Calculated properties

Crystal  Space group  Case  Method  Remark  Result
β-Si3N4(0001) terminated with 6.0 NH2 and 6.0 NH groups per nm²  -  reaction N-SiH2(NHtBu)* + NH2 → N-SiH(NH2)(NHtBu)* + H (ligand's substitution by a radical; following N-H* + SiH2(NHtBu)2 → N-SiH2(NHtBu)* + tBuNH2; the grafted Si is bonded to one NH of the surface), 1.50 nm² cell  rev-vdW-DF2//r2SCAN+rVV10  not checked against measurements  overall reaction energy, from separated reactants to separated products -0.71 eV
(001)-oriented polar orthorhombic Hf0.5Zr0.5O2 (space group Pca2_1) between short-circuited (110)-oriented molybdenum electrodes  -  8 cation planes thick, ordered alloy, bcc Mo strained to fit the film, abrupt single-domain model, polarization counted from cubic fluorite  RPBE on r2SCAN+rVV10 geometries  the same calculation in r2SCAN+rVV10 missed its lab check; includes any change in the interface's bonding  ΔΦ_B for electrons (P away from electrode − P toward electrode) 0.06 eV
interstitial In near a-SiO2 on a-InGaZnO4, model 2  -  3.7 Å into the amorphous SiO2 from interface 2, bonded to 4 O at charge +3, bonded to 1 O at charge +1, Fermi level at the VBM of amorphous InGaZnO4, against tetragonal In  HISS  one site in one model; includes a wider rearrangement of the stack; not converged with the cell's size; a hybrid's energy for a metal is a doubtful reference; not checked against measurements  formation energy (q = +2) -6.24 eV
reaction Co(Me-amd)2* → Co(Me-amd)* + Me-amd* on Si-terminated CoSi2(111) precovered with 8.1 H per nm²  -  1.49 nm² cell, Me-amd: N,N'-dimethylacetamidinate  rev-vdW-DF2  this method missed its lab check on clean surfaces' barriers; the layer has a lower arrangement that the search missed; the saddle has no imaginary mode on a rigid slab  apparent activation energy relative to the gas-phase reactant -3.79 eV
neodymium-doped ZrO2 in the polar Pca2_1 phase, Nd on 6.25% of cation sites with compensating V_O on 1.56% of O sites  -  (001) film at 0% biaxial strain, one quasi-random Zr30Nd2O63 cell  r2SCAN+rVV10  -  average AIM (Bader) charge of Nd 2.20 e; average AIM (Bader) charge of Zr 2.68 e; average AIM (Bader) charge of O -1.35 e
bare NiSi(010), in the setting Pnma, whose b is the shortest axis  -  C atom (bonded to H and 2 C; one of 2 alike) of intact adsorbed CoCp2, coverage 0.89 per nm²  PBEsol ΔSCF on r2SCAN+rVV10 geometries  not checked against measurements; the thin slab distorts; the surface is metastable, as it has a lower form; partly dissociated, with a bond stretched by over 18%; a bond of the surface opens  XPS chemical shift of C 1s vs. C bonded to 4 H in CH4(g) (adsorbate-free surface work function added) -1.91 eV
α-cristobalite SiO2(101) with 4.9 × 10¹⁴ NH2 cm⁻²  -  etch step (*O)3Si(NH2) + HF(g) + HF(g) → (*O)2SiF(NH2) + *OH + HF(g) (HF breaking the Si-O back bond, with a second HF as the proton's relay), 1.63 nm² cell  HSE06-D3(BJ)//r2SCAN+rVV10  not checked against measurements; a better way to the gas may need less; the surface is metastable, as it has a lower form  desorption energy of the gas-phase product 0.59 eV
the reaction H2* + I* → HI* + H* on Al/Cu-terminated η2-CuAl(001) (axes b < c < a)  -  -  rev-vdW-DF2  not checked against measurements  reaction energy at infinite separation of the adsorbed species 1.37 eV
an extra Ga atom in densified amorphous SiO2  -  charge +2, Fermi level at mid-gap, mean over cells' lowest sites  PBEsol on r2SCAN geometries  not checked against measurements; the glass is a bond-switching model  insertion energy relative to bulk Ga 3.55 eV; solution energy referenced to the isolated Ga atom 0.48 eV
monoclinic As2Se3  P21/c, no. 14  Ag at the As position (AgAs), on the 4e site with 3 Se neighbours at a mean 2.42 Å  G0W0@r2SCAN + r2SCAN+rVV10 relaxation energies  less sure for a partly filled d or f shell; a charge may not be stable; not converged with the cell's size; not checked against measurements  (−1/−2) double acceptor level above the valence band 1.26 eV
anatase TiO2 with 1 Dy for Ti and 1 interstitial H in 16 formula units  -  lowest arrangement found, stress-free  r2SCAN+rVV10  this method missed its lab check; the rutile cell can't hold a distortion that may lower it; these methods wrongly put other TiO2 phases below rutile  E − E_rutile 7.3 meV per formula unit
theta-Al2O3  -  Hf at the Al position next to Hf at the Al position (HfAl–HfAl), charge +1, spin 1/2, on the Al site with 6 O at a mean 1.93 Å and the Al site with 6 O at a mean 1.93 Å, about Cs symmetry, nucleus: O with 1 Al at 1.74 Å and 2 Hf at 2.07 Å, 2.07 Å from the atom with the most spin  r2SCAN on HSE06 geometries  in a test radical the isotropic part was over 25% off the all-electron value  ¹⁷O A_iso -4.28 MHz; anisotropic part b of the ¹⁷O hyperfine interaction (A∥ = a_iso + 2b) -8.28 MHz